1. Ag substituting for Ir at the Σ5 (310)[001] symmetric tilt grain boundary in CsCl-type IrAl, one solute atom per 0.85 nm²: RPBE (remark: not checked against measurements) ΔE_seg for the lowest-energy segregation site, bulk IrAl substitutional reference (negative = attractive) -0.81 eV